Simulation summary

An O atom (bonded to Mo) of intact adsorbed MoOCl4 on (101) surface of α-cristobalite SiO$_2$ with a single-silanol density of 4.9 nm⁻² (coverage 0.61 per nm²) was studied in PBEsol ΔSCF on r2SCAN+rVV10 geometries (remark: its lab check passed, but had no case like this), where its O 1s core-electron binding energy (CEBE) from the adsorbate-free substrate's vacuum level on a scale anchored to one measured line equals 537.92 eV and its O 1s binding energy shift relative to the substrate peak equals -0.02 eV.
Within r2SCAN ΔSCF on r2SCAN+rVV10 geometries, an O atom (in C5H7O2; bonded to C, and to 2 Hf of the surface) of reacted acetylacetone (enol) (split into C5H7O2 (on Hf) and H (on N)) on aminated (001)-oriented monoclinic HfO$_2$ with surface densities of 3.8 nm⁻² for bridging NH$_2$ and 3.8 nm⁻² for bridging OH (coverage 0.95 per nm²) (remark: its lab check passed, but had no case like this; the surface is metastable, as it has a lower form; other products may be lower) is found to have an O 1s core-electron binding energy (CEBE) from the adsorbate-free substrate's vacuum level on a scale anchored to one measured line of 536.65 eV, an O 1s binding energy shift relative to the substrate peak of 1.94 eV, an initial-state part of BE(O 1s) − BE(substrate O 1s) of 1.28 eV and a ΔBE_final(O 1s) vs. substrate peak of 0.66 eV.
A surface O atom (bonded to H and 2 Al, and to Zr of the adsorbate; donating 2 H bonds to O; level with the adsorbate-free surface's top heavy atom; one of 3 alike) beside intact adsorbed ZrI4 on hydroxylated α-Al$_2$O$_3$(0001) surface with 15.3 bridging OH groups per nm² (coverage 0.73 per nm²) was studied in r2SCAN ΔSCF on r2SCAN+rVV10 geometries (remark: its lab check passed, but had no case like this), where its O 1s core-electron binding energy (CEBE) from the adsorbate-free substrate's vacuum level on a scale anchored to one measured line equals 536.06 eV, its O 1s binding energy shift relative to the substrate peak equals 1.82 eV, its initial-state part of BE(O 1s) − BE(substrate O 1s) equals 1.68 eV and its ΔBE_final(O 1s) vs. substrate peak equals 0.14 eV.